Simulation summary

crystal & space group & method & remark & result \\
\hline
Re1 Ru1 & Pm-3m & r²SCAN & doubtful: it includes the strain energy of another functional's geometry & E_f 0.55 eV/atom \\
Ge1 Sn9 & R3m & MACE-MPA-0 (machine-learned potential) & - & elastic constant C44 9.68 GPa \\
Ga5 N1 Sb4 & P4/mmm & LDA & - & E_f 0.30 eV/atom \\
S1 Se1 Ti2 & Pmc2_1 & MACE-MPA-0 (machine-learned potential) & - & E_f -1.23 eV/atom \\